Computed values

RPBE ΔSCF on r²SCAN+rVV10 geometries run on clean W(110) surface, surface W atom (bonded to H and 10 W, and to Si of the adsorbate; 0.1 Å above the adsorbate-free surface's top heavy atom; one of 4 alike) beside reacted Si2H6 (split into 2 × SiH3 (on W)), coverage 0.88 per nm² (remark: its lab check passed, but had no case like this; other products may be lower) finished: core-level W 4f7/2 binding energy (from the Fermi level, calibrated to one measured line) = 31.10 eV, core-level W 4f7/2 binding-energy shift (relative to the substrate's own line) = -0.29 eV